Calculated properties

Formula & System & Functional & Remark & Binding energy (positive if bound) relative to interstitial H 8.4 Å into the Si (Fermi level at the VBM of Si) [eV] & Binding energy (positive if bound) relative to interstitial H 8.4 Å into the Si (Fermi level at mid-gap of Si) [eV] \\
\hline
a Si vacancy with added H near the interface of Si2N2O on Si(001) & 3.5 Å into the Si from interface 1 & r2SCAN & one site in one model; a broken-symmetry spin state; not checked against measurements & 1.96 & 2.34 \\